DFT results

[LAK] La2Pd4Ge3As in P4mm, neutral lanthanum monovacancy (next to 8 Ge and 8 Pd), supercell size: 30 atoms: density of states within about 0.4 eV of the Fermi level = 0.513 states/eV per atom
[r2SCAN meta-GGA] Pt2CuGa in I4/mmm, neutral antisite copper on the platinum sublattice, supercell size: 32 atoms: density of states within about 0.4 eV of the Fermi level = 0.246 states/eV per atom
[r2SCAN+D3(BJ)] Bi2S2Te in R-3m, 2D form, number of layers: 1: cleavage energy = 0.3 J/m2
[MACE-MPA-0 (machine-learned potential)] MgZr3N4 in I4/mmm, (100) slab, 6.8 Å slab: surface energy = 1.4 J/m2
[r2SCAN+rVV10] YNiIn in P-62m, (10-10) slab, 6.4 Å slab: surface energy = 1.7 J/m2
[DFT-LDA] rock-salt yttrium monosulfide in Fm-3m, (001) slab, 10.9 Å slab: surface energy = 0.9 J/m2
[PBEsol+DMFT] Na2Fe2OSe2 in I4/mmm, (100) slab, 4.0 Å slab: largest lasting moment of a d shell in the paramagnet = 3.455 μB, largest instantaneous moment of a d shell = 3.521 μB
[MS1] Sr8AuP5 in I-4, neutral phosphorus monovacancy (site 1 of 2), supercell size: 28 atoms (remark: doubtful): calculated widest gap near the Fermi level = 0.714 eV